First-principles data

[PET-MAD, by classical dynamics] Hf4 Pd1 (I4/mmm), temperature: 1200: linear thermal expansivity α averaged over 300–1200 K in MD with a foundation potential = 8.7 ppm/K